Simulation summary

At the PBE level, hexagonal ThNi5 (P6/mmm, hexagonal) shows a density of 10.31 g/cc, an energy above the convex hull of competing phases of -48 meV per atom, an E_coh of 5.42 eV atom⁻¹ and a density of states at the Fermi energy of 1.01 per eV per atom. According to the study of a defect (r2SCAN+rVV10, against HSE06's band edges), an interstitial H atom in tetragonal NaMgSb (P4/nmm, tetragonal) has a formation energy of the defect with the Fermi level at mid-gap, under growth conditions that favour it of 1.64 eV. At the DFT code (r2SCAN) level, GaN grown in a hydrogen ambient (10^0 bar, 1380 °C, anion share 1) with Mg at a doping level of 10^17.8 cm⁻³ and given a post-growth anneal at 1100 °C (remark: hydrogen from H2 or its compound with the anion, whichever gives it the lower chemical potential) shows a Fermi level EF at T = 300 K of 0.180 eV and an acceptor ionization energy of 0.218 eV. According to r2SCAN (on a learned potential's structures, which DFT didn't relax again where its forces were small, with any size correction from that potential's own relaxations), monoclinic Cd2PCl2 (P21/c, monoclinic) has a chlorine vacancy migration energy for three-dimensional diffusion of 0.33 eV. According to VASP (mBJ), a 10 µm thick 3C-C layer with a doping concentration of 7 × 10¹⁵ cm⁻³ has a reverse breakdown voltage of 1900 V, an electron vd at breakdown of 1.75 10⁷ cm/s and an impact ionisation threshold for holes of 7.11 eV. According to HSE06 with charged-cell correction, 10^19.42 cm⁻³ Ta-doped MoS2 from growth at 1100 °C and anion share 1 has an acceptor ionization energy of 0.175 eV. At the r2SCAN level, hexagonal LuAgPb (P-62m, hexagonal) shows a net magnetization of 0.0 μ_B/atom. According to r2SCAN, monoclinic TlGeBO5 (C2/c, monoclinic) has a formation energy from the elements of -1.7 eV atom⁻¹. At the r2SCAN level, tetragonal Lu3AcIr4 (P4/mmm, tetragonal) shows a density of 15.73 g/cc, an E_coh of 6.45 eV atom⁻¹ and a density of states at the Fermi energy of 0.351 per eV per atom. According to PBEsol, a 10 µm thick 3C-BN layer doped at 2 × 10¹⁵ cm⁻³ has an energy above the parent binary compounds of 0.0 meV per atom. According to r2SCAN, cubic Ba2PtBi (Fm-3m, cubic) has a net magnetization of 0.1 μ_B/atom. At the a fit to the RPA's screening (on r2SCAN's bands) level, monoclinic RbGeBr3 (P21/m, monoclinic) shows an inverse screening length of 1.17 Å⁻¹. According to r2SCAN, tetragonal ReMnRh3 (I4mm, tetragonal) has a calculated bandgap energy of 0.0 eV. At the r2SCAN+rVV10 level, triclinic SnRu2Mo4Se8 (P-1, triclinic) shows a density of 7.21 g/cc, an E_coh of 4.69 eV atom⁻¹ and a density of states at the Fermi energy of 0.464 per eV per atom. At the r2SCAN, with faces that a learned potential relaxed and DFT didn't level, trigonal In2TeO6 (P321, trigonal) shows a formation energy of a 5 nm nanoparticle from MLIP-relaxed slabs (no DFT relaxation) of -1.432 eV atom⁻¹. According to r2SCAN, tetragonal Rh3Zn2Ge (P4/nmm, tetragonal) has a net magnetization of 0.0 μ_B/atom.